{"compound": "Ba3LaAu4", "space_group": "P4/mmm", "system": "neutral Au-on-La antisite (Au_La), 32-site supercell", "method": "PBEsol+D3(BJ)", "electronic density of states near the Fermi level (within about 0.4 eV) [states/eV per atom]": 0.744}
{"compound": "Cs2AgAuTe2", "space_group": "P-6m2", "system": "(11-20) slab, 9.5 Å thick layer", "method": "TASK", "electron affinity (EA) [eV]": 1.10}
{"compound": "SrEuAu2Zn4Ge2", "space_group": "Amm2", "method": "MACE-MPA-0 (machine-learned potential)", "mean atomic volume [Å³/atom]": 20.9}
{"compound": "V3Mn", "space_group": "Fm-3m", "system": "(110) slab, 8.2 Å thick layer", "method": "r2SCAN", "surface energy γ [J/m^2]": 2.93}
{"compound": "ScHfRuCo", "space_group": "P4mm", "method": "r2SCAN", "elastic stiffness coefficient c12 [GPa]": 77.47, "elastic stiffness coefficient c13 [GPa]": 87.11, "elastic stiffness coefficient c33 [GPa]": 241.2, "elastic stiffness coefficient c44 [GPa]": 71.64, "isotropic Poisson ratio (VRH)": 0.269, "polycrystalline P-wave velocity [km/s]": 5.107}
{"compound": "Y2MnAsO8", "space_group": "I-4m2", "method": "PET-OMat-S (machine-learned potential)", "bulk modulus B [GPa]": 120}
{"compound": "U3O8", "space_group": "Cmmm", "system": "(100) surface, 3.5 Å film", "method": "r2SCAN", "remark": "doubtful: the cell isn't fully relaxed", "surface energy γ [J/m^2]": 0.76}
{"compound": "In5AlN4As2", "space_group": "P3m1", "method": "HSE06", "electronic density of states near the Fermi level (within about 0.4 eV) [states/eV per atom]": 0.113}
{"compound": "purple plague (AuAl2)", "system": "substitutional Zr on the Al site (Zr_Al), substituted fraction x = 1/32", "method": "HSE06", "remark": "doubtful", "electronic density of states near the Fermi level (within about 0.4 eV) [states/eV per atom]": 0.286}
{"compound": "SrLa2ZrO6", "space_group": "R3", "system": "substitutional vanadium on the Zr site, substituted fraction x = 1/4", "method": "r2SCAN+D3(BJ)-ATM", "computed energy gap between occupied and unoccupied states [eV]": 0.790}
{"compound": "scheelite-type CaMoO4", "space_group": "I41/a", "method": "PBEsol", "formation enthalpy [eV/atom]": -2.59, "measured": "formation enthalpy = -2.6626 eV/atom (single crystal, 298 K)"}
{"compound": "Rh2PtIn", "space_group": "P4/mmm", "method": "r2SCAN+SOC", "electronic density of states near the Fermi level (within about 0.4 eV) [states/eV per atom]": 0.844}